Q: What does PBEsol+D3 give for neutral V_P in zinc-blende GaP (32 atoms per supercell)?
A: The computed widest gap near the Fermi level is 0.903 eV and the computed gap between filled and empty levels is 0.000 eV.
As measured, undoped GaP (zinc blende, F-43m) has a band gap of 2.26 eV (indirect).